Calculated properties

compound & symmetry & theory & remark & orientationally averaged effective hole mass (harmonic average) [m₀] \\
\hline
cubic ordered CsCd$_{0.5}$Hg$_{0.5}$Cl$_{3}$ & Fm-3m & r2SCAN & doubtful & 0.593 \\